Q: What does LDA give for Nb2Sn2Te5SSe2 [Cm, monoclinic] (remark: doubtful: it includes the strain energy of another functional's geometry)?
A: The ΔE_mix vs. Pm NbSnS3Se and Pm NbSnTe3Se is 10.35 meV per atom.

Q: What does r2SCAN-L give for NbSnTeS2Se [Cm, monoclinic] (remark: doubtful: it includes the strain energy of another functional's geometry)?
A: The ΔE_mix vs. Pm NbSnS3Se and Pm NbSnTe3Se is 23.23 meV per atom.

Task: estimate the PET-OMat-S (machine-learned potential) result for Nb2Sn2TeS5Se2 [Cm, monoclinic] (remark: doubtful: it includes the strain energy of another functional's geometry).
Answer: ΔE_mix vs. Pm NbSnS3Se and Pm NbSnTe3Se 6.602 meV per atom